The reaction O-MoCl4* + MeOH → O-MoCl3(OMe)* + HCl (co-reactant's ligand exchange; following O-H* + MoCl5 → O-MoCl4* + HCl; the grafted Mo is bonded to one O of the surface) on hydroxylated α-cristobalite SiO2(101) with 4.9 single silanols per nm² (1.63 nm² slab cell) was studied in HSE06-D3(BJ)//r2SCAN+rVV10 with a ωB97M-V cluster correction (remark: not checked against measurements), where its reactant adsorption energy (negative if bound) equals -1.10 eV, its reaction energy with both reactants and products at infinite separation equals 0.15 eV, its ΔE_rxn from the separated reactants to the adsorbed products, prior to desorption equals -0.31 eV and its energy needed to release the adsorbed product into the gas phase equals 0.47 eV.